{"formula": "SnGaCu6", "sg": "Pmm2, no. 25", "xc": "r²SCAN", "ε2 at 3 eV excluding the intraband (Drude) term": 15, "ε2 at 5 eV excluding the intraband (Drude) term": 6.8}